First-principles data

rev-vdW-DF2 gives SiBr4 [P21/c] (at 1 GPa) (remark: doubtful) a hole conductivity effective mass (directional harmonic mean) of 2.193 m_e.